Simulation summary

Formula, System, Method, Remark, Electric quadrupole coupling constant C_Q of the O-17 nucleus [MHz], Quadrupolar asymmetry
amorphous InGaZnO4 (cooled at 3 K/ps), "O atom (bonded to 1 Ga and 3 Zn; 3.21 Å from the defect) at an O vacancy holding two H (charge 0; as two H on metals; the missing O was bonded to 3 In and 1 Zn; nearest metals Zn at 1.9 Å, In at 2.2 Å, In at 2.2 Å, In at 2.3 Å and Ga at 3.1 Å)", r²SCAN, "such values missed their lab check; a learned potential made the glass; the sign means little, as η is near 1", 2.02, 0.95